DFT results

Task: estimate the r²SCAN on r²SCAN+rVV10 geometries result for a surface O atom (bonded to 2 Al, and to Al of the adsorbate; 0.1 Å below the adsorbate-free surface's top heavy atom) beside the adsorbed product of the step O-H* + Al(OiPr)3 → O-Al(OiPr)2* + iPrOH on hydroxylated (0001) surface of α-Al2O3 with a bridging OH density of 15.3 nm⁻² (adsorption density 0.73 nm⁻²) (remark: the product may have lower forms).
Answer: net Bader charge of the oxygen atom in the ground state -1.65 e and Bader charge on O in the core-hole state, including the charge of the hole -0.92 e

Task: estimate the r²SCAN on r²SCAN+rVV10 geometries result for an O atom (bonded to C and Al, and to Zr of the surface) of intact adsorbed AlMe2(OiPr) on OH-terminated m-ZrO2(-111) (4.5 bridging OH nm⁻²) (adsorption density 0.75 nm⁻²) (remark: a bond of the surface opens).
Answer: net Bader charge of the oxygen atom in the ground state -1.35 e, Bader charge on O in the core-hole state, including the charge of the hole -0.80 e and core-hole-induced increase in the adsorbate's Bader electron count (overestimates CT) 0.17

Q: What does r²SCAN give for In on Hf's site next to Zr on Hf's site in monoclinic HfO2 (P21/c) (charge -1)?
A: The q_Bader(O) averaged over 2 atoms 4.1 Å from the defect center is -1.35 e and the Bader partial charge q on one hafnium atom lying 4.1 Å from the defect center is 2.63 e.

Q: What does r²SCAN give for the Li(Ga)–C(O) complex in monoclinic Ga2O3 (charge state +2, on the O site coordinated by 3 Ga at 1.84–1.94 Å, the O site coordinated by 4 Ga at 1.87–2.07 Å and the Ga site coordinated by 6 O at 1.94–2.08 Å)?
A: The Bader partial charge q on one oxygen atom lying 0.7 Å from the defect center is -1.30 e, the Bader partial charge q on one oxygen atom lying 2.0 Å from the defect center is -1.25 e, the Bader partial charge q on one oxygen atom lying 2.4 Å from the defect center is -1.31 e, the Bader partial charge q on one gallium atom lying 2.7 Å from the defect center is 1.90 e, the Bader partial charge q on one oxygen atom lying 2.8 Å from the defect center is -1.31 e and the Bader partial charge q on one gallium atom lying 2.9 Å from the defect center is 1.74 e.